Computed values

HSE06 predicts that tin substituting for indium near the interface of amorphous HfO2 on amorphous In2O3 (3.0 Å from interface 1 on the amorphous In2O3 side) (remark: one site in one model; a metastable level; the glass itself may hold the carrier; includes a wider rearrangement of the stack; involves a charge at which the stack's own anions bond to each other; this method missed its lab check) has a transition level above valence band of amorphous In2O3 (+3/+2) of 2.01 eV.